Calculated properties

According to HSE06, In on Ga's site next to Mn on Ga's site in wurtzite GaN (space group P63mc) (charge +1, spin 3/2, about C1 symmetry, nucleus: Ga with 4 N at 1.93 to 1.97 Å, 3.21 Å from the atom with the most spin) (remark: the isotropic part lacks core polarization) has a principal value of A(⁶⁹Ga) closest to zero of 22.6 MHz, an intermediate-magnitude principal value of the ⁶⁹Ga hyperfine tensor of 23.3 MHz and a largest-magnitude principal value of the ⁶⁹Ga hyperfine tensor of 28.4 MHz.